Q: What does r²SCAN on r²SCAN+rVV10 geometries give for a surface O atom (bonded to Si, and to Hf of the adsorbate; 0.3 Å below the adsorbate-free surface's top heavy atom) beside the adsorbed product of the step O-H* + HfCl4 → O-HfCl3* + HCl on hydroxylated α-quartz SiO$_{2}$(0001) (9.7 geminal OH/nm²) (adsorbate coverage of 0.70 per nm²) (remark: the product may have lower forms)?
A: The Bader charge on O in the ground state is -1.42 e and the Bader charge on core-ionised O, counting the hole's positive charge is -0.82 e.

Q: What does r²SCAN give for a Zn atom (bonded to 5 O; 3.91 Å from the defect) at interstitial H (charge +1; as a hydroxyl; nearest metals Ga at 2.5 Å, Zn at 2.5 Å, Zn at 2.9 Å, In at 3.1 Å and In at 3.4 Å) in a-InGaZnO$_{4}$ at a low density of 5.24 g/cm³ (remark: such values missed their lab check; a learned potential made the glass)?
A: The electric quadrupole interaction constant C_Q(⁶⁷Zn) is 22.3 MHz and the electric field gradient asymmetry parameter is 0.57.